Computed values

Task: estimate the r2SCAN meta-GGA result for Mg<sub>2</sub>Cd<sub>5</sub>Te<sub>7</sub> [R3m, rhombohedral].
Answer: hole effective mass (harmonic mean over directions) 0.309 m_0

Task: estimate the r2SCAN+D3(BJ) result for AlNbO<sub>4</sub> [I-4m2, tetragonal] (initial structure: I-4m2).
Answer: hole effective mass (harmonic mean over directions) 2.785 m_0

Q: What does r2SCAN meta-GGA give for Na<sub>5</sub>InO<sub>4</sub> [C2/m, monoclinic] (remark: doubtful)?
A: The hole effective mass (harmonic mean over directions) is 1.809 m_0.

Task: estimate the r2SCAN+D3(BJ) result for NaH<sub>2</sub>I [Pmmn, orthorhombic] (remark: doubtful).
Answer: hole effective mass (harmonic mean over directions) 1.290 m_0